Calculated properties

## tetragonal magnesium cadmium mercury telluride MgCd2HgTe4 (space group P-42m), P = 1 GPa
SG4 results
lowest optical phonon at the zone centre (negative if imaginary): 16.55 cm⁻¹